DFT results

r2SCAN+rVV10 gives BiSc3Te6 in R3m an enthalpy of formation of -1.11 eV per atom.
LDA gives SrBi2O4 in C2/m (+1.5% biaxial strain in the (100) plane) a calculated smallest direct gap of 2.665 eV.
PBEsol gives Ba2CdO3 in Immm (remark: doubtful) a m_h* (harmonic average over directions) of 0.966 mₑ.
PBEsol gives molybdenum hemicarbide in P-3m1 an average DOS within approximately ±0.2 eV of the Fermi level of 0.484 states/eV per atom and a mean Fermi speed of 6.240 10⁵ m/s.
PET-OMat-S (machine-learned potential) gives Al8As3N5 in I-4m2 a polycrystalline P-wave velocity of 7.130 km s⁻¹, an isotropic aggregate V_S of 3.716 km s⁻¹ and a Θ_D (elastic) of 505.7 K.
r2SCAN+D4 predicts that PoAlGaSe4 in I-4 has a m_h* (harmonic average over directions) of 0.778 mₑ.
PBEsol predicts that Y2Ag5PtP2 in Fmm2 has an enthalpy of formation of -0.50 eV per atom.
PBEsol+D3 gives MgO6SeSn in P312 an enthalpy of formation of -1.34 eV per atom.
PET-MAD-S 1.6 (machine-learned potential) predicts that CHf3N3Ti in Immm has a V/N of 11.4 Å^3/atom.
r2SCAN+SOC gives GePd4Si3 in Pm an average DOS within approximately ±0.2 eV of the Fermi level of 0.231 states/eV per atom.
PBEsol gives Ruddlesden-Popper F7K3Zn2 (under biaxial strain of +2.4% in the (100) plane, other dimensions fixed) a static relative permittivity of 10.7.
PET-OMat-S (machine-learned potential) predicts that AgAlNi2O4 in I-42m (lattice parameters set to AgZn2AlO4 values) has a min. optical phonon freq. at Γ (imag. as negative) of 60.50 cm⁻¹.